HSE06 hybrid DFT gives rhombohedral BaMgSe₂O₈ (R3̄) a calculated energy gap of 5.96 eV. HSEsol gives a (0 1 0) slab of orthorhombic intermetallic SrMg₅In₂ (Immm) (film 4.3 angstroms in thickness) a calculated energy gap of 0.00 eV. optB88-vdW gives a (101̄0) slab of hexagonal intermetallic Sc₂TiZn₆ (P6/mmm) (film 19.2 angstroms in thickness) a net spin moment of 0.09 μB per atom. r2SCAN meta-GGA predicts that the (001) surface of FeCo5Ga6 (Immm) (18.1 Å film) has a near-Fermi-level density of states (DOS, window half-width ≈ 0.2 eV) of 0.469 states/eV per atom. Measurements on CdSnO3 (R-3) find a band gap of 3.07 eV (ilmenite). LDA+U gives ilmenite CdSnO3 (R-3) a calculated largest energy gap near the Fermi level of 1.013 eV and a calculated HOMO-LUMO gap of 1.013 eV. DD-r²SCANH gives Na2SnCl4 (Cmmm) a calculated energy gap of 5.04 eV. r²SCAN+SOC gives the (11-20) surface of TaNbInC (P-6m2) (6.3 Å film) an electron work function of 3.81 eV. HSE06 hybrid DFT gives a zinc dopant on a silicon site (Zn_{Si}) in ε-FeSi-type NiSi (1-in-16 replacement) (remark: doubtful: it includes the strain energy of another functional's geometry) a substitutional energy of -0.93 eV.